Computed values

We ran r²SCAN+rVV10 on PbMgSnBr<sub>6</sub> in P4<sub>2</sub>nm and found that its electrons per atom (filled shells, Pb 6s) is 2.0, its band centre from the valence band top (filled shells, Pb 6s) is -6.88 eV, its electrons per atom (filled shells, Pb 6p) is 1.3, its electrons per atom (filled shells, Sn 5s) is 2.0, its band centre from the valence band top (filled shells, Sn 5s) is -4.87 eV and its electrons per atom (filled shells, Sn 5p) is 1.4.

We ran r²SCAN+rVV10 on Na4PoS in I41/amd and found that its electrons per atom (filled shells, Po 6p) is 5.3, its band centre from the valence band top (filled shells, Po 6p) is -0.68 eV, its electrons per atom (filled shells, S 3p) is 5.4 and its band centre from the valence band top (filled shells, S 3p) is -1.24 eV.

We ran DFT (r2SCAN) on VPt12In3 in P4/mmm and found that its electrons per atom (filled shells, V 3d) is 3.7, its band centre from the Fermi level (filled shells, V 3d) is -2.30 eV, its electrons per atom (filled shells, Pt 5d) is 9.0, its band centre from the Fermi level (filled shells, Pt 5d) is -3.33 eV, its electrons per atom (filled shells, In 5s) is 1.2 and its band centre from the Fermi level (filled shells, In 5s) is -6.37 eV.

When C<sub>13</sub>H<sub>16</sub>N<sub>2</sub>O<sub>2</sub>S in P-1 is calculated with r²SCAN+rVV10, the electrons per atom (filled shells, N 2p) is 3.6, the band centre from the valence band top (filled shells, N 2p) is -6.15 eV, the electrons per atom (filled shells, S 3p) is 4.4 and the band centre from the valence band top (filled shells, S 3p) is -1.19 eV.